Simulation summary

## 2H-tungsten diselenide, biaxially strained by -1.2% in the (0001) plane
PBE+D3(BJ) results
strain energy: 4.378 meV/atom
avg. in-plane stress (+ = tension): -2.935 GPa

## SnGeS$_4$ in P$\bar{3}$m1, under +3.38% shear between [11$\bar{2}$0] and [0001]
rev-vdW-DF2 results
strain energy: 0.766 meV/atom
shear stress: 0.341 GPa

## Al$_2$CS in R3m, +2% strain applied along the [11$\bar{2}$0] axis
DFT (LDA) results
strain energy: 3.319 meV/atom
uniaxial stress σ (positive in tension): 3.717 GPa

## Al$_2$SeS, two-dimensional (2D) nanosheet, +1% in-plane biaxial strain
DFT (r2SCAN) results
strain energy: 1.582 meV/atom
avg. in-plane σ$_{2D}$ (tension > 0): 1.057 N/m